DFT results

hexagonal ruthenium [P63/mmc, no. 194], isolated 2.99 nm thick (0001) slab, 14 layers of atoms, upper face decorated with ordered hydrogen adatoms (7.9 nm⁻²), J ∥ [1-100], T = 300 K / RPBE on rescaled r2SCAN geometries (remark: not checked against measurements) / ballistic conductance per width: 53.9 G₀/nm / ballistic conductance per cross-sectional area: 1.38 ×10¹⁵ S/m² / ratio to the bulk's ballistic conductance per area: 1.00 / ratio to the bulk's conductivity (at the same constant relaxation time): 0.831 / ratio to the clean film's ballistic conductance (along the same crystal direction): 0.956
orthorhombic dinickel silicide [Pnma, no. 62], isolated 0.92 nm thick (010) slab, 5-monolayer film, J ∥ [100], 300 K / RPBE on rescaled r2SCAN geometries (remark: not checked against measurements) / ballistic conductance per width (Fermi level shifted by -0.2 eV): 5.17 G₀/nm / ballistic conductance per width (Fermi level shifted by -0.1 eV): 4.97 G₀/nm / ballistic conductance per width (Fermi level shifted by +0.1 eV): 9.65 G₀/nm / ballistic conductance per width (Fermi level shifted by +0.2 eV): 9.41 G₀/nm